Computed values

Q: What does HISS give for the point defect Te_{Si} in diamond cubic Si in Fd-3m (net spin 0 μB at charge +2 and 1 μB at charge +1) (remark: such values missed their lab check)?
A: The relaxation energy (charge +2, from the geometry of charge +1) is 0.03 eV, the Huang Rhys factor (charge +2, from the geometry of charge +1) is 0.73, the effective phonon energy (charge +2, along the +2/+1 configuration coordinate) is 39 meV, the relaxation energy (charge +1, from the geometry of charge +2) is 0.03 eV, the Huang Rhys factor (charge +1, from the geometry of charge +2) is 0.70 and the effective phonon energy (charge +1, along the +2/+1 configuration coordinate) is 38 meV.

Task: estimate the DD-r2SCAN result for the point defect W_{Zr} in monoclinic O2Zr (net spin 1 μB at charge +1 and 2 μB at charge 0) (remark: such values missed their lab check).
Answer: relaxation energy (charge +1, from the geometry of charge 0) 0.99 eV, Huang Rhys factor (charge +1, from the geometry of charge 0) 17, effective phonon energy (charge +1, along the +1/0 configuration coordinate) 50 meV, relaxation energy (charge 0, from the geometry of charge +1) 1.02 eV, Huang Rhys factor (charge 0, from the geometry of charge +1) 19 and effective phonon energy (charge 0, along the +1/0 configuration coordinate) 48 meV

Task: estimate the DD-r2SCAN result for the point defect Ni_{i} in wurtzite GaN (net spin 2 μB at charge +2 and 1 μB at charge +1) (remark: such values missed their lab check).
Answer: relaxation energy (charge +2, from the geometry of charge +1) 1.19 eV and relaxation energy (charge +1, from the geometry of charge +2) 0.89 eV

Q: What does r²SCAN give for Co on Ge's site in diamond-cubic Ge in Fd-3m (net spin 0 μB at charge +1 and 1 μB at charge 0) (remark: may be a broken-symmetry spin state; one charge would lose its carrier to a band; this level is far from its measurements; such values missed their lab check)?
A: The relaxation energy (charge +1, from the geometry of charge 0) is 0.02 eV, the Huang Rhys factor (charge +1, from the geometry of charge 0) is 1.0, the effective phonon energy (charge +1, along the +1/0 configuration coordinate) is 19 meV, the relaxation energy (charge 0, from the geometry of charge +1) is 0.02 eV, the Huang Rhys factor (charge 0, from the geometry of charge +1) is 1.0 and the effective phonon energy (charge 0, along the +1/0 configuration coordinate) is 20 meV.

Q: What does HISS give for N on Si's site in beta-Si3N4 in P63/m (net spin 1 μB at charge +2 and 0 μB at charge +1) (remark: a lower electronic state was found; such values missed their lab check)?
A: The relaxation energy (charge +1, from the geometry of charge +2) is 1.55 eV.

Task: estimate the HISS result for the point defect La_{Hf} in m-HfO2 (net spin 2 μB at charge +1 and 1 μB at charge 0) (remark: the same atoms are lower as another defect; from an extrapolated curve; such values missed their lab check).
Answer: relaxation energy (charge +1, from the geometry of charge 0) 1.27 eV and Huang Rhys factor (charge +1, from the geometry of charge 0) 34

Q: What does HISS give for a vacancy of C next to a vacancy of C in 4H-SiC in P63mc (on the quasi-cubic site of C and the quasi-cubic site of C, net spin 1 μB at charge -1 and 0 μB at charge -2) (remark: such values missed their lab check)?
A: The relaxation energy (charge -1, from the geometry of charge -2) is 0.54 eV, the Huang Rhys factor (charge -1, from the geometry of charge -2) is 17, the effective phonon energy (charge -1, along the -1/-2 configuration coordinate) is 28 meV, the relaxation energy (charge -2, from the geometry of charge -1) is 0.46 eV, the Huang Rhys factor (charge -2, from the geometry of charge -1) is 11 and the effective phonon energy (charge -2, along the -1/-2 configuration coordinate) is 35 meV.

Q: What does DD-r2SCAN give for a vacancy of Si in alpha-quartz SiO2 in P3221 (net spin 1 μB at charge -1 and 0 μB at charge -2, in a metastable form at charge -2) (remark: one charge is never the lowest (negative U); such values missed their lab check)?
A: The relaxation energy (charge -1, from the geometry of charge -2) is 1.52 eV and the relaxation energy (charge -2, from the geometry of charge -1) is 1.43 eV.

Task: estimate the DD-r2SCAN result for the point defect Mg_{Ga} in monoclinic Ga2O3 (on the Ga site with 6 O neighbours at a mean 2.00 Å, net spin 1 μB at charge 0 and 0 μB at charge -1) (remark: this level is far from its measurements; such values missed their lab check).
Answer: relaxation energy (charge 0, from the geometry of charge -1) 1.20 eV, Huang Rhys factor (charge 0, from the geometry of charge -1) 32, effective phonon energy (charge 0, along the 0/-1 configuration coordinate) 32 meV, relaxation energy (charge -1, from the geometry of charge 0) 1.48 eV, Huang Rhys factor (charge -1, from the geometry of charge 0) 35 and effective phonon energy (charge -1, along the 0/-1 configuration coordinate) 38 meV

Task: estimate the HISS result for the point defect Fe_{Al} in α-Al2O3 in R-3c (net spin 4 μB at charge -1 and 3 μB at charge -2) (remark: such values missed their lab check).
Answer: relaxation energy (charge -1, from the geometry of charge -2) 1.23 eV, Huang Rhys factor (charge -1, from the geometry of charge -2) 18, effective phonon energy (charge -1, along the -1/-2 configuration coordinate) 57 meV, relaxation energy (charge -2, from the geometry of charge -1) 1.20 eV, Huang Rhys factor (charge -2, from the geometry of charge -1) 19 and effective phonon energy (charge -2, along the -1/-2 configuration coordinate) 54 meV

Task: estimate the DD-r2SCAN result for the point defect H_{i} in A-La2O3 (net spin 0 μB at charge +1 and 1 μB at charge 0) (remark: one charge is never the lowest (negative U); such values missed their lab check).
Answer: relaxation energy (charge +1, from the geometry of charge 0) 1.07 eV, Huang Rhys factor (charge +1, from the geometry of charge 0) 32, effective phonon energy (charge +1, along the +1/0 configuration coordinate) 28 meV and effective phonon energy (charge 0, along the +1/0 configuration coordinate) 27 meV

Task: estimate the HSE result for the point defect V_{N} in wurtzite AlN in P63mc (net spin 1 μB at charge 0 and 0 μB at charge -1) (remark: the spin is unsure; such values missed their lab check).
Answer: relaxation energy (charge 0, from the geometry of charge -1) 0.84 eV, Huang Rhys factor (charge 0, from the geometry of charge -1) 15, effective phonon energy (charge 0, along the 0/-1 configuration coordinate) 49 meV, relaxation energy (charge -1, from the geometry of charge 0) 0.81 eV, Huang Rhys factor (charge -1, from the geometry of charge 0) 14 and effective phonon energy (charge -1, along the 0/-1 configuration coordinate) 51 meV

Task: estimate the HSE result for the Hf_{In}–V_{O} center in GaInO4Zn in P2/m (with its cations ordered, on the In site with 6 O neighbours at a mean 2.19 Å and the O site with 1 Ga + 3 In neighbours at a mean 2.15 Å, net spin 1 μB at charge +2 and 0 μB at charge +1, in a metastable form at charge +1) (remark: one charge is never the lowest (negative U); the pair isn't bound at some charges; from an extrapolated curve; such values missed their lab check).
Answer: relaxation energy (charge +1, from the geometry of charge +2) 0.81 eV and Huang Rhys factor (charge +1, from the geometry of charge +2) 33